Al2Se3 (Imm2); PBE0; computed bandgap energy: 3.2 eV [measured: Al2Se3 (α): band gap = 3.1 eV]
Hg3MgS4 (P-43m); PET-OMAD-S (machine-learned potential); cell volume per atom: 25 Å^3/atom